1. MoIr3 in Cmcm: HISS N(E) within ~0.4 eV of E<sub>F</sub> 0.448 states/eV per atom
2. Cr<sub>2</sub>OSBr<sub>2</sub> in Pmmn, at 1 gigapascals: rVV10 cell volume per atom 20 A^3/atom